First-principles data

DFT-r2SCAN predicts that Ca24CrRu5O36 (calcium chromium ruthenium oxide) [P-3] (remark: the magnetic order is undecided) has a net magnetic moment μ of 0.06 Bohr magnetons per atom. DFT-r2SCAN gives the (010) surface of TaB [Cmcm] a surface energy per unit area of 3.38 J/m². G0W0@r²SCAN, with the vacuum from r²SCAN predicts that the (001) surface plane of scheelite-type ZrGeO4 has a G0W0 ionization potential of 9.15 eV and a depth of the G0W0 quasiparticle conduction band edge below the vacuum level of 2.85 eV. HSE06+D3 predicts that Cu7FeV8O32 (copper iron vanadium oxide) [C2/m] has an average volume per atom of 10.5 Å^3/atom. DFT-r2SCAN gives Dy3InN [Pm-3m] (remark: 4f moments left out) a net magnetic moment μ of 0.00 Bohr magnetons per atom. DFT-r2SCAN predicts that a H interstitial defect (H_i) in MgGa2GeN4 [I-42m] has a relaxation volume of one H interstitial of 9.8 Å3 and a change in total cell magnetisation on addition of one hydrogen atom of 0.00 Bohr magnetons. DFT-r2SCAN predicts that Sc3Zr2N5 (scandium zirconium nitride) [C2/m] has a net magnetic moment μ of 0.00 Bohr magnetons per atom. r²SCAN+rVV10 gives the (134) surface plane of N6S5 [C2/c] a surface energy per unit area of 0.19 J/m². r²SCAN+rVV10 predicts that Y2ReC2 [Pnma] has a surface energy γ of the lowest-energy face in its most stable termination of 1.68 J/m². DFT-r2SCAN gives intermetallic HfCu2Al5 [I4/mmm] a √⟨v_F²⟩ of 8.05 10⁵ m/s, a ħω_p,a of 6.09 eV, an intraband plasma frequency for b-axis polarisation of 6.09 eV and a c-axis plasma energy ħω_p of 3.91 eV. DFT-r2SCAN gives CaZr2N3 (calcium zirconium nitride) [Pnma] a net magnetic moment μ of 0.00 Bohr magnetons per atom. DFT-PBEsol predicts that the (211) surface plane of intermetallic Hf4NiGa [P4/mcc] (ISPIN = 1) has an electron work function of 4.19 eV.